First-principles data

- ordered Hg<sub>0.4</sub>Zn<sub>0.6</sub>S (P1): HSE03 calculated widest DOS gap near the Fermi level E<sub>F</sub> 1.161 eV, calculated HOMO-LUMO energy gap ΔE<sub>HL</sub> 1.161 eV
- CsCl-type BeNi, (110) face, 5.5 Å film: r2SCAN workfunction 5.09 eV